compound; symmetry; method; result
Zr2CoRu; P4/mmm, No. 123; DFT-r2SCAN; "partial DOS of Zr 4d states at EF per eV and Zr atom 0.56; partial DOS of Co 3d states at EF per eV and Co atom 0.24; partial DOS of Ru 4d states at EF per eV and Ru atom 0.23"
Mn2Co2RhIrAl2; P-4m2; DFT-r2SCAN; "partial DOS of Mn 3d states at EF per eV and Mn atom 0.65; partial DOS of Co 3d states at EF per eV and Co atom 0.54; partial DOS of Rh 4d states at EF per eV and Rh atom 0.39; partial DOS of Ir 5d states at EF per eV and Ir atom 0.47; partial DOS of Al 3p states at EF per eV and Al atom 0.12"
Rh3CuZn2; Cmmm, No. 65; DFT-r2SCAN; "partial DOS of Rh 4d states at EF per eV and Rh atom 1.56; partial DOS of Cu 3d states at EF per eV and Cu atom 0.85; partial DOS of Zn 3d states at EF per eV and Zn atom 0.034"
BaSrNiGa; R3m, No. 160; r²SCAN+rVV10; "partial DOS of Ba 5d states at EF per eV and Ba atom 1.14; partial DOS of Sr 4d states at EF per eV and Sr atom 0.84; partial DOS of Ni 3d states at EF per eV and Ni atom 0.82; partial DOS of Ga 4s states at EF per eV and Ga atom 0.065; partial DOS of Ga 4p states at EF per eV and Ga atom 1.21"
Fe2Co3Ga; P-3m1, No. 164; DFT-r2SCAN; "partial DOS of Fe 3d states at EF per eV and Fe atom 0.076; partial DOS of Co 3d states at EF per eV and Co atom 0.17; partial DOS of Ga 4s states at EF per eV and Ga atom 0.036; partial DOS of Ga 4p states at EF per eV and Ga atom 0.20"
MgPtZn; P-6m2; DFT-r2SCAN; "partial DOS of Pt 5d states at EF per eV and Pt atom 0.17; partial DOS of Zn 3d states at EF per eV and Zn atom 0.007"
Y6MnS8; Fm-3m, No. 225; DFT-r2SCAN; "partial DOS of Y 4d states at EF per eV and Y atom 0.48; partial DOS of Mn 3d states at EF per eV and Mn atom 0.12; partial DOS of S 3p states at EF per eV and S atom 0.046"
NiRhSn4; P4/mmm, No. 123; DFT-r2SCAN; "partial DOS of Ni 3d states at EF per eV and Ni atom 0.43; partial DOS of Rh 4d states at EF per eV and Rh atom 0.34; partial DOS of Sn 5s states at EF per eV and Sn atom 0.090; partial DOS of Sn 5p states at EF per eV and Sn atom 0.25"
CuNi2Se4; Cmmm; DFT-r2SCAN; "partial DOS of Cu 3d states at EF per eV and Cu atom 0.23; partial DOS of Ni 3d states at EF per eV and Ni atom 0.38; partial DOS of Se 4p states at EF per eV and Se atom 0.36"
La6Co3In; P2_1/m, No. 11; DFT-r2SCAN; "partial DOS of La 5d states at EF per eV and La atom 0.73; partial DOS of La 4f states at EF per eV and La atom 0.070; partial DOS of Co 3d states at EF per eV and Co atom 0.23; partial DOS of In 5s states at EF per eV and In atom 0.032; partial DOS of In 5p states at EF per eV and In atom 0.84"
Ti4MnN2; Cmcm, No. 63; DFT-r2SCAN; "partial DOS of Ti 3d states at EF per eV and Ti atom 0.41; partial DOS of Mn 3d states at EF per eV and Mn atom 0.51; partial DOS of N 2p states at EF per eV and N atom 0.049"
Sr2AuIn2; C2/m, No. 12; DFT-r2SCAN; "partial DOS of Sr 4d states at EF per eV and Sr atom 0.51; partial DOS of Au 5d states at EF per eV and Au atom 0.079; partial DOS of In 5s states at EF per eV and In atom 0.033; partial DOS of In 5p states at EF per eV and In atom 0.82"
Ba2PdAuIn4; Amm2, No. 38; DFT-r2SCAN; "partial DOS of Ba 5d states at EF per eV and Ba atom 0.52; partial DOS of Pd 4d states at EF per eV and Pd atom 0.20; partial DOS of Au 5d states at EF per eV and Au atom 0.088; partial DOS of In 5s states at EF per eV and In atom 0.076; partial DOS of In 5p states at EF per eV and In atom 0.54"
MgNi4Zn8; I4/mmm, No. 139; DFT-r2SCAN; "partial DOS of Ni 3d states at EF per eV and Ni atom 0.50; partial DOS of Zn 3d states at EF per eV and Zn atom 0.008"
Au4Al3Sn; Pmm2; DFT-r2SCAN; "partial DOS of Au 5d states at EF per eV and Au atom 0.066; partial DOS of Al 3p states at EF per eV and Al atom 0.27; partial DOS of Sn 5s states at EF per eV and Sn atom 0.078; partial DOS of Sn 5p states at EF per eV and Sn atom 0.32"
Rh3GaB; P6_3/mmc, No. 194; DFT-r2SCAN; "partial DOS of Rh 4d states at EF per eV and Rh atom 1.12; partial DOS of Ga 4s states at EF per eV and Ga atom 0.011; partial DOS of Ga 4p states at EF per eV and Ga atom 0.16; partial DOS of B 2p states at EF per eV and B atom 0.053"